Crystal; Space group; Method; Remark; Result
Sr2Ca2Mn3TiO12; Pm; r2SCAN+U; -; "energy above the convex hull 34 meV per atom; ρ 5.03 g/cm^3"
W2NiB2; Immm; r2SCAN meta-GGA; -; "EFG tensor eigenvalue Vzz for B 0.51 ×10²¹ V/m²; (Vxx − Vyy)/Vzz at the B site 0.59; unsigned quadrupole coupling constant (QCC) of B 0.499 MHz; highest NQR transition frequency for B 0.264 MHz"
BaLu2Si3O10; P21/m; r2SCAN meta-GGA; -; "unsigned quadrupole coupling constant (QCC) of Lu 1079 MHz; highest NQR transition frequency for Lu 217 MHz"
CoTc2O8; P-3m1; r2SCAN+U+rVV10; -; mean combined spin moment of each Co atom and the polarization it induces 3 μ_B
C17H13Cl2NO4; P-1; r2SCAN+rVV10; -; "electron m* at 10° relative to [110] 4.0 m_0; electron m* at 30° relative to [1−11] 19 m_0; electron m* at 8° relative to [011] 43 m_0"
SrHoInBr6; P-31c; HSE06 hybrid DFT; 4f levels left out; computed Eg^dir 4.04 eV
MnB2; Pmmn; r2SCAN meta-GGA; -; "Mn 3d electron count per atom (filled states) 5.8; DOS-weighted average of E − EF over occupied Mn 3d states -2.59 eV; B 2p electron count per atom (filled states) 2.5; DOS-weighted average of E − EF over occupied B 2p states -4.91 eV"
KBa3US6; R-3c; r2SCAN+rVV10; -; net spin moment 0.0 μB/atom